Co1 Fe3 Mn2 (P3m1); DFT-PBEsol; lattice parameter a 2.435 angstrom; c lattice constant 11.65 angstrom; mass per unit volume 9.340 g/cm3; average nearest-neighbor distance 2.373 angstrom
germanium-IV, +1.5% biaxial strain in the (110) plane; DFT (r2SCAN); mass per unit volume 5.586 g/cm3; average nearest-neighbor distance 2.438 angstrom; minimum distance from Ge to its nearest neighbors 2.438 angstrom; longest Ge–neighbour distance in the first coordination sphere 2.539 angstrom; lattice strain Δd/d<sub>0</sub> of the (110) planes -0.747 %; vs expt.: Ge (δ, cubic, Ia-3): density 5846 kg/m³ (metastable, decompressed from high pressure)
Hg3 Mn4 Pd1 (Im-3m); WC; calculated E<sub>g</sub> 0.00 eV
ordered Li<sub>0.5</sub>Na<sub>1.5</sub>O (R-3m); DFT-PBEsol (remark: doubtful); m<sub>h</sub>* (harmonic average over directions) 3.259 m_0
magnesium phosphide (P-3m1); DFT (LDA); electron effective mass 0.33 m_0
Si1 Ta1 Ti1 (F-43m); MACE-MPA-0 (machine-learned potential) (remark: doubtful: the cell is unstable against strain in DFT); C<sub>11</sub> 154.6 GPa; C<sub>12</sub> 158.8 GPa; C<sub>44</sub> 11.31 GPa
Hg1 Mn1 S1 Se1 (Cm); DFT-PBEsol; mean atomic volume 24.4 Å^3/atom
ferruccite (NaBF4) (Cmcm), +1% biaxial strain in the (100) plane; DFT (r2SCAN); calculated E<sub>g</sub> 8.88 eV
ordered W<sub>0.75</sub>Mo<sub>0.25</sub>Te<sub>2</sub> (Pm), at 2 GPa; PBE+D3(BJ); lattice parameter a 6.254 angstrom; b-axis lattice constant 3.468 angstrom; c lattice constant 13.11 angstrom; mass per unit volume 9.741 g/cm3; average nearest-neighbor distance 2.730 angstrom; minimum distance from Te to its nearest neighbors 2.693 angstrom
ordered BaHf<sub>0.75</sub>Zr<sub>0.25</sub>S<sub>3</sub> (P-1), -3% uniaxial strain along [001], other dimensions held; DFT (r2SCAN); electron effective mass 0.32 m_0
TiPtS2Se2 (P2/m); rVV10; calculated minimum direct energy gap 0.393 eV
Al1 As2 Tl1 (P4/mmm), at 4.5 GPa; PET-MAD-S 1.6 (machine-learned potential); mean atomic volume 20.8 Å^3/atom
As1 Cl1 F4 Sn4 (Cm), at 4.5 GPa; DFT (LDA); mean atomic volume 17.4 Å^3/atom
O1 Sb4 Se4 Te1 (Cm), -1.5% biaxial strain in the (100) plane; PBE+D3(BJ); longest Te–neighbour distance in the first coordination sphere 3.453 angstrom; lattice strain Δd/d<sub>0</sub> of the (100) planes 1.355 %
Bi1 Ga2 La1 O6 (P-3m1); SevenNet-0 (machine-learned potential); C<sub>44</sub> 80.69 GPa
O3 Tl1 Y1 (R32); DFT (LDA); ΔH<sub>f</sub> -2.53 eV atom⁻¹